Calculated properties

r2SCAN with HSE06 band edges run on tetragonal ordered In0.5Al0.5P (P-4m2, tetragonal), La on the In site, with the pure elements as reservoirs (remark: not checked against measurements) finished: defect formation energy E^f for a mid-gap Fermi level = -0.59 eV, q minimizing the formation energy E_f(q) at EF = Eg/2 above the VBM = 0.00 e
rev-vdW-DF2 run on solid Zn(C11H11N2)2 (C11H11N2 has SMILES Cc1cc(C)c(-c2ccccn2)[n-]1), molecular crystal, space group P-1, 4 formula units per primitive cell finished: calculated density = 1.405 g cm⁻³
harmonic transition-state theory on r2SCAN+rVV10//rev-vdW-DF2 run on SiI2OH* → SiI2* + OH* on hex. MoSi2(10-11) (Si-term.) (remark: the same calculation in rev-vdW-DF2 missed its lab check on barriers) finished: log10(kf/s⁻¹) at 200 °C = 11.4, log10(kf/s⁻¹) at 300 °C = 11.7, log10(kf/s⁻¹) at 400 °C = 11.9
r2SCAN+rVV10 run on β-Si3N4(0001) terminated with 6.0 OH and 6.0 NH per nm², at an adsorbed HF coverage of 2.7 per nm², 1.50 nm² cell (remark: a rebuilt layer, which a real surface needn't reach; the starting surface has a lower form) finished: Ev of the slab's upper half relative to E_vac = -5.42 eV, local LUMO energy in the slab's upper half (vacuum level as zero) = -0.83 eV